Simulation summary

[HSE06 at r2SCAN's lattice] alpha-quartz SiO2 [P3221], Mg on Si's site next to interstitial H, charge -1, C1 symmetry, local vibrational mode: the highest of 3, mainly a stretch of O-H: harmonic frequency calculated in the 72-atom host supercell with one k-point = 3680 cm⁻¹